formula; space group; functional; volume [Å^3/atom]
TlCuHfSe3; Cmcm; DFT (r2SCAN); 24
Sc2TiB5; Cmcm; DFT (r2SCAN); 10
MgPtF6; R-3; DFT (r2SCAN); 12
InGe2S; P-3m1; r2SCAN+rVV10; 25